Formula & Symmetry & System & Theory & Remark & Result \\
\hline
NbS5TeW2 & Cm & As_S defect (site 2 of 5), 20% As & r2SCAN+D3(BJ) & - & a 12.97 Å; cell parameter along the b axis 3.225 Å; c lattice constant 10.08 Å; average of the 3 shortest interatomic distances from the doping site 2.666 Å; atomic volume change ΔΩ/Ω0 0.744 % \\
ZrSnTe4 & Imma & (110) surface, 8.4 Å film & DFT (PBEsol) & - & surface energy per unit area 0.28 J/m^2 \\
LaPd4Sn6(001) surface & I-42m & 10.0 Å film & r2SCAN meta-GGA & - & surface energy per unit area 0.56 J/m^2 \\
TiPdNi4 & F-43m & neutral C interstitial, 24-atom cell, from the pure elements & PET-OMat-S (machine-learned potential) & - & defect formation enthalpy ΔHf 1.59 eV \\
HfS6SnTa & P3m1 & I_S defect (site 3 of 6), 1 in 24 & HSE06+D3(BJ) & - & mean density of states in a window of roughly ±0.4 eV centred on EF 0.254 states/eV per atom \\
Ti3V & - & (110) thin film, about 11 Å thick, with Ta for the outermost Ti & HSE06 hybrid DFT & - & theoretical energy gap 0.00 eV \\
Ge2Ni3SiTi3(10-10) surface & P-62m & 5.3 Å film & r2SCAN meta-GGA & - & E_vac − EF 3.73 eV \\
As2NaPb2Rb & P3m1 & Bi_Pb defect (site 2 of 2), 1 in 8 & PBEsol+SOC & doubtful: it includes the strain energy of another functional's geometry & substitution energy 0.33 eV \\
Mo2Ta & I4/mmm & V_Ta[0] defect, 27-atom cell, Ta-rich & r2SCAN meta-GGA & - & defect formation enthalpy ΔHf 5.01 eV \\
As4Ga6NSb & Cm & H_i[0] defect, 36-atom cell & DFT (PBEsol) & - & mean density of states in a window of roughly ±0.4 eV centred on EF 0.088 states/eV per atom \\
BiMnSe3(010) surface & P21/m & 3.6 Å film & HSE06 hybrid DFT & - & ionization energy 5.48 eV \\
AgF6Rh & R-3 & Pb_Ag defect, 1 in 4 & r2SCAN meta-GGA & - & substitution energy -3.69 eV \\
Rb2SnSrTe4(001) surface & I-42m & 8.0 Å film & DFT (PBEsol) & - & theoretical minimum direct band gap 1.183 eV \\
F18Ga3Nb2V & P-1 & - & WC & doubtful & CBM effective mass 3.49 m_e \\
Ba3Cu2O5 & Immm & - & DFT (PBEsol) & - & minimum optical phonon frequency ω_min at the Γ point (imaginary modes negative) 69.35 1/cm \\
InAl2B2As5 & Cm & - & HSE06 hybrid DFT & - & theoretical energy gap 0.81 eV \\
B2CIr2La(100) surface & I4/mmm & 3.8 Å film & vdW-DF-cx & doubtful & mean density of states in a window of roughly ±0.2 eV centred on EF 0.641 states/eV per atom \\
YScO3 & Pnma & Fe substituting for Sc, 25% Fe & HSE06 hybrid DFT & - & a 5.666 Å; cell parameter along the b axis 7.855 Å; c lattice constant 5.375 Å; average of the 6 shortest interatomic distances from the doping site 2.039 Å; atomic volume change ΔΩ/Ω0 -1.924 % \\
CdK2SiTe4(100) surface & I-42m & 8.5 Å film & DFT-LDA & - & theoretical minimum direct band gap 1.644 eV \\
Br4HgNa2 & Cmmm & - & AM05 & - & theoretical widest band gap in the vicinity of the Fermi level 1.919 eV; theoretical highest occupied to lowest unoccupied eigenvalue gap 1.919 eV \\
Sr2ZnSeO6 & Fm-3m & - & HSEsol & - & CBM effective mass 0.26 m_e \\
Ag5MgZn & P4/mmm & Zn_Ag[0] defect (11-fold site), 28-atom cell, from the pure elements & r2SCAN+D3(BJ)-ATM & - & defect formation enthalpy ΔHf 0.12 eV \\
Ge7Ru3 & Im-3m & V_Ge[0] defect (4-fold site), 40-atom cell, Ge-rich & HSE06 hybrid DFT & doubtful: it includes the strain energy of another functional's geometry & defect formation enthalpy ΔHf 2.50 eV \\
Al3As5In2(010) surface & Cm & 8.3 Å film & mBEEF & - & electron affinity 4.06 eV \\
BaCo2Si2 & - & (101) thin film, about 11 Å thick (on the ordered crystal's own axes) & DFT (PBEsol) & - & E_vac − EF 4.12 eV \\
YAl3O6 & C2/c & - & HSE06 hybrid DFT & - & a 9.828 Å; cell parameter along the b axis 8.515 Å; c lattice constant 5.244 Å; ρ_calc 4.152 g/cm^3; nearest-neighbor distance averaged over all atoms 1.813 Å; β (conventional cell) 104.3 deg \\
BaGa6Zn2 & P4/mmm & Li_Ga defect (10-fold site), 1 in 24 & DFT (PBEsol) & - & mean density of states in a window of roughly ±0.4 eV centred on EF 0.321 states/eV per atom \\
Al3As3In2P2 & Cm & Al_P[0] defect (next to 4 Al), 30-atom cell & DFT-LDA & doubtful & net μ_spin per cell 0.213 μB; largest on-site spin moment 0.018 μB \\
Hf2ZrTiPt4S16 & C2/m & - & DFT-LDA & - & CBM effective mass 0.55 m_e \\
MoP4Ta2W & P-6m2 & V_P[0] defect (next to 3 Mo and 3 Ta), 32-atom cell, from the pure elements & r2SCAN+D3(BJ) & doubtful: it includes the strain energy of another functional's geometry & defect formation enthalpy ΔHf 4.18 eV \\
CsCaP & P4/nmm & Sc substituting for Ca, 1 in 8 & r2SCAN meta-GGA & - & substitution energy 0.71 eV \\
Mo5Ru8Co & Cm & - & optB88-vdW & - & mean density of states in a window of roughly ±0.4 eV centred on EF 1.017 states/eV per atom \\